DFT results

Calculations on Y3Zn2Ga in P-3m1 with PBEsol yield a formation energy of -0.5 eV/atom.

With r2SCAN+rVV10, we obtain for MnRu5Ga4 in P4/mmm (remark: doubtful: it includes the strain energy of another functional's geometry) a formation energy of -0.3 eV/atom.

Calculations on SrMoW5S8 in P1 with r2SCAN yield a formation energy of -0.9 eV/atom.

With r2SCAN, we obtain for La3NiAl5 in P-62m a formation energy of -0.5 eV/atom.

Calculations on LaNiCuAl2 in P4/nmm with rMS-RPBEl (remark: doubtful: it includes the strain energy of another functional's geometry) yield a formation energy of -0.5 eV/atom.

With PBEsol, we obtain for HfWN2 in P-6 a formation energy of -1.2 eV/atom.

Calculations on Zr4SO3H4Br4 in R3m with revTPSS (remark: doubtful: it includes the strain energy of another functional's geometry) yield a formation energy of -1.7 eV/atom.

With r2SCAN+rVV10, we obtain for YZnNiGe2 in I-4m2 a formation energy of -0.6 eV/atom.